Calculated properties

Hg2CdZnSeS3 in Cm by G₀W₀@r²SCAN (with r²SCAN's spin-orbit coupling added) → calculated G0W0+SOC direct band gap 1.21 eV, calculated energy of the minimum direct gap above E$_{g}$ in G₀W₀ with SO coupling 0.00 eV
InGa3(BO3)4 in C2/c by G₀W₀@r²SCAN (with r²SCAN's spin-orbit coupling added) → calculated G0W0+SOC direct band gap 6.12 eV, calculated energy of the minimum direct gap above E$_{g}$ in G₀W₀ with SO coupling 0.25 eV
gallium vanadium oxide (GaV$_{3}$O$_{9}$) in C2/c, monoclinic by G₀W₀@r²SCAN (with r²SCAN's spin-orbit coupling added) → calculated G0W0+SOC direct band gap 4.58 eV, calculated energy of the minimum direct gap above E$_{g}$ in G₀W₀ with SO coupling 0.04 eV
AlSi$_{4}$C$_{4}$N in Pmn2$_{1}$, orthorhombic by G₀W₀@r²SCAN → calculated G0W0+SOC direct band gap 2.71 eV, calculated energy of the minimum direct gap above E$_{g}$ in G₀W₀ with SO coupling 0.04 eV
rubidium scandium oxide (RbScO$_{2}$) in P6$_{3}$/mmc, hexagonal by G₀W₀@r²SCAN (with r²SCAN's spin-orbit coupling added) → calculated G0W0+SOC direct band gap 6.45 eV, calculated energy of the minimum direct gap above E$_{g}$ in G₀W₀ with SO coupling 0.48 eV
potassium mercury cadmium telluride (K$_{4}$HgCdTe$_{2}$) in R-3m, rhombohedral by G₀W₀@r²SCAN (with r²SCAN's spin-orbit coupling added) → calculated G0W0+SOC direct band gap 2.48 eV, calculated energy of the minimum direct gap above E$_{g}$ in G₀W₀ with SO coupling 0.00 eV
K₂PbSnBr₂Cl₄ in P1 by G₀W₀@r²SCAN (with r²SCAN's spin-orbit coupling added) → calculated G0W0+SOC direct band gap 3.50 eV, calculated energy of the minimum direct gap above E$_{g}$ in G₀W₀ with SO coupling 0.00 eV
sodium scandium telluride (NaScTe$_{2}$) in R-3m, rhombohedral by G₀W₀@r²SCAN (with r²SCAN's spin-orbit coupling added) → calculated G0W0+SOC direct band gap 2.31 eV, calculated energy of the minimum direct gap above E$_{g}$ in G₀W₀ with SO coupling 0.66 eV